DFT results

Within ωB97M-V//ωB97X-D3(BJ), the pre-reactive complex for gas-phase ligand exchange between Ir(CH₂CHCH₂)(CO)₃ and Zn(C₂H₅)₂ to form Ir(C₂H₅)(CO)₃ and Zn(CH₂CHCH₂)(C₂H₅) (singlet) (remark: not checked against measurements) is found to have a relative enthalpy at 298 K (vs. separated reactants) of -19.5 kJ/mol.
the reactant complex of the gas-phase oxidative addition MoCp2 + GeH4 → MoH(GeH3)Cp2 (triplet) was studied in PW6B95-D3(BJ)//ωB97X-D3(BJ) (remark: not checked against measurements), where its relative enthalpy at 298 K (vs. separated reactants) equals -12.6 kJ/mol.
the reactant complex of the gas-phase protolysis WOF4 + CH3C(O)OH → WO(CH3C(O)O)F3 + HF (singlet) was studied in PW6B95-D3(BJ)//ωB97X-D3(BJ) (remark: not checked against measurements), where its relative enthalpy at 298 K (vs. separated reactants) equals -91.5 kJ/mol.
Within ωB97M-V//ωB97X-D3(BJ), the product complex of the gas-phase protolysis Ru(MeCp)2 + CH3OH → Ru(CH3O)(MeCp) + MeCpH (singlet; MeCpH: 1-methylcyclopentadiene) (remark: not checked against measurements) is found to have a relative enthalpy at 298 K (vs. separated reactants) of 140.5 kJ/mol.
Within ωB97M-V//ωB97X-D3(BJ), an intermediate along the protonolysis pathway W(NH₂)₃Cl₃(g) + NH₃(g) → W(NH₂)₄Cl₂(g) + HCl(g) (singlet, whose only reacting bonds are the old H-N and the new W-N) (remark: not checked against measurements) is found to have a relative enthalpy at 298 K (vs. separated reactants) of -30.5 kJ/mol.
the PtClF₅···BCl₂F product complex formed by gas-phase ligand exchange between PtF₆ and BCl₃ (triplet) was studied in PBE0-D3(BJ)//ωB97X-D3(BJ) (remark: not checked against measurements; strong spin-orbit coupling is left out), where its relative enthalpy at 298 K (vs. separated reactants) equals -224.4 kJ/mol.
Within PW6B95-D3(BJ)//ωB97X-D3(BJ), the reactant complex of the gas-phase reaction Mo(MeCp)(CO)(NO) + Si(OH)(CH3)(OSiH3)2 → MoH(OSi(CH3)(OSiH3)2)(MeCp)(CO)(NO) (singlet; second reactant: a molecular model of a silanol beside a methyl; surface modeled: a low-k organosilicate) (remark: not checked against measurements) is found to have a relative enthalpy at 298 K (vs. separated reactants) of -168.7 kJ/mol.
the TaF₅···PH₃ precursor complex on the gas-phase protolysis pathway to Ta(PH₂)F₄ + HF (singlet) was studied in r2SCAN-D4//ωB97X-D3(BJ) (remark: not checked against measurements), where its relative enthalpy at 298 K (vs. separated reactants) equals -56.5 kJ/mol.
Within ωB97M-V//ωB97X-D3(BJ), the reactant complex of the gas-phase protolysis Ti(N(CH3)2)2Cl2 + CH3OH → Ti(N(CH3)2)2(CH3O)Cl + HCl (singlet) (remark: not checked against measurements) is found to have a relative enthalpy at 298 K (vs. separated reactants) of -41.1 kJ/mol.
Within PW6B95-D3(BJ)//ωB97X-D3(BJ), the pre-reactive complex for gas-phase ligand exchange between WBr₅ and SiH(CH₃)₃ to form WHBr₄ and SiBr(CH₃)₃ (doublet) (remark: not checked against measurements; strong spin-orbit coupling is left out) is found to have a relative enthalpy at 298 K (vs. separated reactants) of -54.8 kJ/mol.
the reactant complex of the gas-phase protolysis GaF3 + CH3CH2OH → Ga(CH3CH2O)F2 + HF (singlet) was studied in ωB97M-V//ωB97X-D3(BJ) (remark: not checked against measurements), where its relative enthalpy at 298 K (vs. separated reactants) equals -128.3 kJ/mol.
Within PW6B95-D3(BJ)//ωB97X-D3(BJ), an intermediate of the gas-phase ligand exchange MoOCl3 + Al(C2H5)3 → MoO(C2H5)Cl2 + Al(C2H5)2Cl (doublet, with both the old and the new bonds, off the path) (remark: not checked against measurements) is found to have a relative enthalpy at 298 K (vs. separated reactants) of -117.6 kJ/mol.
Within ωB97M-V//ωB97X-D3(BJ), the RuO(CH₃)₃F···Al(CH₃)₂F product complex formed by gas-phase ligand exchange between RuO(CH₃)₂F₂ and Al(CH₃)₃ (singlet) (remark: not checked against measurements) is found to have a relative enthalpy at 298 K (vs. separated reactants) of -284.6 kJ/mol.
Within PW6B95-D3(BJ)//ωB97X-D3(BJ), the ZrCl₄···CH₃SH precursor complex on the gas-phase protolysis pathway to Zr(CH₃S)Cl₃ + HCl (singlet) (remark: not checked against measurements) is found to have a relative enthalpy at 298 K (vs. separated reactants) of -55.3 kJ/mol.
the reactant complex of the gas-phase oxidative addition Ru(CH2CHCH2)2 + HI → RuH(CH2CHCH2)2I (singlet) was studied in ωB97M-V//ωB97X-D3(BJ) (remark: not checked against measurements), where its relative enthalpy at 298 K (vs. separated reactants) equals -58.9 kJ/mol.
Within ωB97M-V//ωB97X-D3(BJ), the product complex of the gas-phase protolysis MoO2(acac)2 + HI → MoO2(acac)I + Hacac (singlet; Hacac: acetylacetone (enol), acac: acetylacetonate) (remark: not checked against measurements) is found to have a relative enthalpy at 298 K (vs. separated reactants) of -44.3 kJ/mol.